SiN2 [Pa-3], (110) surface, 4.7 Å film; non-SCC DFTB (tight binding); surface energy: 0.2 J/m2
LaSeO3F (0 1 0) [P-1], d_slab = 13.4 Å; r2SCAN; surface energy: 0.6 J/m2